Calculated properties

With r²SCAN+rVV10, we obtain for bare buckled-dimer Ge(100), p(2×2) cell, following nitrogen adsorption to 12.5 × 10¹⁴ cm⁻² (A = 1.28 nm² per surface cell) (remark: a rebuilt layer, which a real surface needn't reach; from a provisional projection) a mean ICOHP of the intact back bonds to Ge before the modification (surface Ge bonded to 2 N of the added atoms) of -5.02 eV and a mean ICOHP of the intact back bonds to Ge after the modification (surface Ge bonded to 2 N of the added atoms) of -5.04 eV.